Simulation summary

crystal  space group  system  functional  remark  result
orthorhombic antiperovskite Ba3GeO  -  +3.6% shear strain between [001] and [100]  r2SCAN meta-GGA  -  avg. NN distance rNN 2.849 Å; shortest center-to-vertex distance in the O coordination polyhedron 2.700 Å; longest O–X distance (X = first-shell neighbor) 2.790 Å
VNb5Sn2  P-4m2  +1.6% biaxial strain in the (100) plane, other dimensions held  r2SCAN meta-GGA  doubtful: the cells may differ in a second way, such as a distortion that only some of them made, so their differences needn't come from the stated change  avg. NN distance rNN 2.683 Å; shortest center-to-vertex distance in the Sn coordination polyhedron 2.942 Å; longest Sn–X distance (X = first-shell neighbor) 2.989 Å